crystal	symmetry	case	theory	substitution energy E$_{sub}$ [eV]
CaIn$_{2}$Ge$_{2}$ (calcium indium germanide)	P$\bar{3}$m1, No. 164	Ca-site Na, site fraction 1/6	DFT (PBEsol)	1.42